First-principles data

CH3C(O)O* → CH2C(O)O* + H* on Rh(111) by harmonic transition-state theory on RPBE//rev-vdW-DF2 -> log10 of the forward rate constant in s⁻¹ at 200 °C -1.2, log10 of the forward rate constant in s⁻¹ at 300 °C 1.2, log10 of the forward rate constant in s⁻¹ at 400 °C 2.9, log10 of the site-normalized backward rate constant in s⁻¹ at unit coverages, 300 °C 8.3